## single Sc dopant replacing a host atom 4.5 Å under the Pd(111) surface
rev-vdW-DF2 results
remark: this method missed its lab check on pure metals
substitution energy (Sc taken from solid Sc, Pd returned to solid Pd): -3.81 eV

## amorphous In-Ga-O with In:Ga = 1:5, Ga atom (bonded to 6 O at 1.95 to 2.15 Å), non-defective cell, melt-quench realization 8
r2SCAN results
remark: such values missed their lab check; a learned potential made the glass
quadrupole coupling C_Q of ⁷¹Ga: -7.6 MHz
field-gradient asymmetry η: 0.03